Calculated properties

DFT-r2SCAN run on WSi2 in I4/mmm, Pt on W's site, rich limits set by the pure elements or spontaneous vacancies, ignoring other compounds (remark: not checked against measurements; may not be converged with the cell's size) finished: defect formation energy of dissolved Pt, W-rich chemical potentials, bulk Pt reference = 2.08 eV, defect formation energy of dissolved Pt, Si-rich chemical potentials, bulk Pt reference = 1.15 eV
ωB97M-V//ωB97X-D3(BJ) run on gaseous In(OSiMe3), name: (trimethylsiloxo)indium (remark: not checked against measurements) finished: adiabatic ionisation potential (AIP) = 8.50 eV
r²SCAN+rVV10 run on Zr(NMe2)4 adsorbed on bare anatase TiO2(101), coverage 0.52 per nm², intact (remark: partly dissociated, with a bond stretched by over 18%) finished: deformation energy of the surface = 2.67 eV, E(adsorbate in adsorbed geometry) − E(relaxed free adsorbate) = 3.78 eV, interaction energy of the deformed adsorbate and surface = -10.22 eV, nonlocal vdW term of the adsorption energy = -1.15 eV
LAK on r²SCAN geometries run on amorphous phase of In-Ga-Zn-O with 3:1:2 cation stoichiometry, In atom (bonded to 6 O at 2.08 to 2.36 Å), defect-free, quenched sample 7 (remark: such values missed their lab check, which had only other elements; a learned potential made the glass; the sign means little, as η is near 1) finished: ¹¹⁵In nuclear quadrupole coupling constant (C_Q) = -281 MHz
ωB97X-D3(BJ) run on gaseous ZnCl(dmae)⁻, doublet, anion of: chloro(2-dimethylaminoethoxo)zinc finished: Zn partial atomic charge (Hirshfeld) = 0.07 e, Cl partial atomic charge (Hirshfeld) = -0.51 e, Hirshfeld charge on the 2-dimethylaminoethoxo ligand = -0.57 e, Hirshfeld ρ_s(Zn) = 0.77, Hirshfeld ρ_s(Cl) = 0.08, Hirshfeld spin population on the 2-dimethylaminoethoxo ligand = 0.15
DFT-r2SCAN run on tetragonal (P42/nmc) ZrO2 with Mg on 6.25% of the cation sites and compensating vacancies on 3.12% of the O sites, clamped to the polar phase's (001) plane at -2% biaxial strain, in its own lowest orientation, one quasi-random Zr30Mg2O62 cell (remark: the same calculation in r2SCAN+rVV10 missed its lab check) finished: mean strain-clamped static permittivity, electronic plus ionic = 42.7, static dielectric constant ε_33 along the film normal (fixed strain, 4-fold axis along the normal) = 20.4, smallest eigenvalue of the static ε_r tensor at zero strain change = 20.4, middle eigenvalue of the static dielectric tensor at fixed strain = 44.8, highest principal static relative permittivity at constant strain = 62.9
DFT-HSE06 run on rhombohedral aluminum trifluoride, interstitial Ru (remark: a lower state may be missing; less sure for a partly filled d or f shell; the host's gap may be too narrow; this method missed its lab check) finished: (−1/−2) charge transition level above the VBM = 9.84 eV, (−1/−2) charge transition level below the CBM = 0.69 eV
DFT-r2SCAN run on GaAl7N8 in Cm, Ru incorporated on the Al sublattice, an ordered alloy, on the 4b site with 4 N neighbours at a mean 1.89 Å (remark: this charge state isn't settled) finished: Bader charge of the Ru atom in charge state -1 = 0.74 e